Computed values

LaAl2Ge2 (space group P-3m1)
functional: SevenNet-l3i5 (machine-learned potential)
E_form: -0.48 eV per atom